First-principles data

## hydroxyl-covered monoclinic ZrO₂(1̄11) with a bridging OH density of 4.5 × 10¹⁴ cm⁻², surface Zr atom (bonded to 6 O, and to N of the adsorbate; 1.5 Å below the adsorbate-free surface's top heavy atom; one of 2 alike) beside the adsorbed product of the step O-H* + Hf(NMe2)4 → O-Hf(NMe2)3* + HNMe2, adsorbed at a surface density of 0.75 × 10¹⁴ per cm²
r²SCAN ΔSCF on r²SCAN+rVV10 geometries results
remark: its lab check passed, but had no case like this; the product may have lower forms; less sure for a transition metal in a compound
Zr 3d5/2 binding energy shift relative to the substrate peak: -0.07 eV
initial-state Zr 3d5/2 chemical shift referenced to the substrate signal: -0.07 eV
final-state term of ΔEB(Zr 3d5/2) relative to the substrate peak: 0.00 eV